bare (111)-oriented copper surface, S atom (in OS; bonded to O, and to 2 Cu of the surface) of reacted SOCl2 (split into OS (on Cu) and 2 × Cl (on Cu)), adsorbed at an areal density of 1.14/nm² | r²SCAN+rVV10 (remark: other products may be lower) | bond length d(S-O) 1.60 Å | interatomic distance of the S-Cu bond (adsorbate to substrate) 2.23 Å | height above the topmost non-hydrogen atom of the adsorbate-free surface 1.8 Å
clean RuAl(110), S atom (in OS; bonded to O, and to 2 Ru of the surface) of reacted SOCl2 (split into OS (on Al and Ru) and 2 × Cl (on Al and Ru)), adsorbed at an areal density of 1.00/nm² | r²SCAN+rVV10 (remark: other products may be lower) | bond length d(S-O) 1.72 Å | shortest S–Ru bond length to the surface 2.20 Å | longest S–Ru(surf) bond length 2.26 Å | height above the topmost non-hydrogen atom of the adsorbate-free surface 1.7 Å